{"compound": "TS for inward diffusion of C at Mo(111)", "system": "1.9 C atoms/nm², between its most stable site on the surface and that up to 2.15 Å deep", "method": "rev-vdW-DF2", "signed vertical distance of C above the clean slab's top atoms [Å]": -1.88, "nearest C–Mo separation [Å]": 2.00, "AIM atomic charge q_C [e]": -1.23}